DFT results

Compound; Symmetry; Functional; Result; experiment
Cs2CuVTe3S; P-1; r2SCAN meta-GGA; "crystallographic density D_x 4.49 g/cm³; atomization energy per atom 3.37 eV atom⁻¹"; -
Cd2SeS; Pna21; r2SCAN+rVV10; "crystallographic density D_x 5.23 g/cm³; energy relative to the most stable decomposition products 2 meV per atom; atomization energy per atom 2.86 eV atom⁻¹"; -
Ni6PtO8; Fm-3m; r2SCAN+U+rVV10; "crystallographic density D_x 7.60 g/cm³; energy relative to the most stable decomposition products 21 meV per atom"; -
SrCu2As2; I4/mmm; r2SCAN meta-GGA; "crystallographic density D_x 6.38 g/cm³; atomization energy per atom 3.66 eV atom⁻¹; DOS(E_F) 0.349 per eV per atom"; -
Li2CuTaS4; P-42m; r2SCAN meta-GGA; "crystallographic density D_x 3.18 g/cm³; energy relative to the most stable decomposition products 34 meV per atom; atomization energy per atom 4.48 eV atom⁻¹"; -
cesium strontium iodide; Cmcm; r2SCAN meta-GGA; "crystallographic density D_x 4.11 g/cm³; energy relative to the most stable decomposition products -11 meV per atom; atomization energy per atom 3.17 eV atom⁻¹"; CsSrI3 (Cmcm): density 4.25 g/cm³ (single crystal, Eu-doped)
Sn2OIF; Ccc2; r2SCAN meta-GGA; "crystallographic density D_x 5.89 g/cm³; energy relative to the most stable decomposition products 57 meV per atom; atomization energy per atom 3.69 eV atom⁻¹"; -
CaLa(O2)2F; Pnma; r2SCAN meta-GGA; "crystallographic density D_x 4.72 g/cm³; energy relative to the most stable decomposition products 115 meV per atom; atomization energy per atom 5.22 eV atom⁻¹"; -
α-samarium metaborate; -; r2SCAN meta-GGA; "crystallographic density D_x 4.67 g/cm³; energy relative to the most stable decomposition products 9 meV per atom"; -
K2MgSb; Cmcm; r2SCAN meta-GGA; "crystallographic density D_x 2.46 g/cm³; energy relative to the most stable decomposition products 176 meV per atom; atomization energy per atom 1.88 eV atom⁻¹; DOS(E_F) 0.39 per eV per atom"; -
CsHgBr3; Pm-3m; r2SCAN+rVV10; "crystallographic density D_x 5.57 g/cm³; energy relative to the most stable decomposition products 15 meV per atom; atomization energy per atom 2.36 eV atom⁻¹; DOS(E_F) 0.14 per eV per atom"; -
TaRu2Cd; Fm-3m; r2SCAN+rVV10; "crystallographic density D_x 13.19 g/cm³; atomization energy per atom 5.90 eV atom⁻¹; DOS(E_F) 0.862 per eV per atom"; -